DFT results

- wurtzite AlN (space group P63mc), Ge on Al's site next to Si on Al's site, charge +1, spin 1/2, about Cs symmetry, nucleus: Al with 4 N at 1.88 to 1.90 Å, 3.13 Å from the atom with the most spin, mean of 2 alike: DFT-HSE06 (remark: this charge is never the stable one; the isotropic part lacks core polarization) principal ²⁷Al hyperfine value (smallest in size) -9.11 MHz, principal ²⁷Al hyperfine value (middle in size) -9.95 MHz, principal ²⁷Al hyperfine value (largest in size) -10.5 MHz